Simulation summary

Compound  Space group  System  Functional  Remark  Result  experiment
monoclinic GaPN₂O(0 1 0) slab  Cm, no. 8  13.2 Å slab  PBEsol  -  γ_surf 2.15 J m⁻²  -
rhombohedral Al₄P₂AsSb(112̄0) slab  R3m, no. 160  4.1 Å slab  revPBE  doubtful: it includes the strain energy of another functional's geometry  γ_surf 0.49 J m⁻²  -
corundum-type rhodium(III) oxide(0001) slab  -  4.6 Å slab  PBEsol  -  theoretical energy band gap 0.00 eV  bulk Rh2O3 (I, R-3c): band gap = 1.4 eV
TaW2Mo3  Cmm2  (010) surface, 9.0 Å film  PBEsol  -  γ_surf 3.18 J m⁻²  -
C14 Be2V  P63/mmc  (10-10) surface, 11.3 Å film  PBEsol  -  mean NN distance 2.208 angstrom; film thickness t from the outermost nuclear positions 9.977 angstrom; minimum nearest-neighbour distance 2.087 angstrom  -
tetragonal W-Mo-Cu-Al compound WMoCuAl₅  P4/mmm, no. 123  -  PBE  -  lattice constant a 3.787 angstrom; lattice parameter c 8.245 angstrom  -
hexagonal Mg₂PCl  P6̄m2, no. 187  -  HSE06@PBE  -  theoretical energy band gap 2.04 eV  -
calcite-type indium borate  -  neutral vacancy on the B sublattice (VB), 40-atom simulation cell, with respect to the elemental phases  r2SCAN  -  ΔE_f 11.23 eV  -
hexagonal KCaCO₃F  P6̄m2, no. 187  -  r2SCAN  -  formation energy -2.64 eV atom⁻¹  -
LiZnP (lithium zinc phosphide)  -  (110)-oriented film, roughly 8 Å in thickness, outermost Li sites occupied by Cu  PBEsol  -  CBM depth below vacuum 3.95 eV  -
ordered AlS₀.₅Se₀.₅  -  2D sheet  HSE06+D3(BJ)  -  ionisation energy 6.63 eV  -
Hf2ZrS6  C2/m  sheet, 1 layer  optB88-vdW  -  direction-averaged hole mass m_h (harmonic mean) 0.261 m₀  -
SnGe₂Bi₃Sb₃Se₁₂  -  2D sheet  revPBE  -  WF 5.31 eV  -
monoclinic indium scandium aluminum nitride InSc₃Al₂N₆  Cm, no. 8  -  PET-OMat-S+D3(BJ) (machine-learned potential)  -  G_Hill 52.52 GPa; Young's modulus E in the Hill approximation 141.0 GPa; maximum phonon frequency at Γ (simulation cell) 740.9 cm-1; ν (Hill average) 0.342; longitudinal wave velocity of the polycrystalline aggregate 7.276 km/s; transverse sound velocity v_t of the polycrystalline aggregate 3.564 km/s  -
cubic vanadium gallium germanide V₆GaGe  Pm3̄, no. 200  neutral Ga on the Ge site (Ga_{Ge}), 32 atoms/cell  PBEsol  -  average outward displacement of the defect's nearest neighbors 0.020 angstrom; displacement d_max of the most displaced host atom 0.023 angstrom  -
InAl2N2As  P3m1  (11-20) surface, 7.0 Å film  PBEsol  -  mean NN distance 1.989 angstrom; film thickness t from the outermost nuclear positions 6.571 angstrom; minimum nearest-neighbour distance 1.823 angstrom  -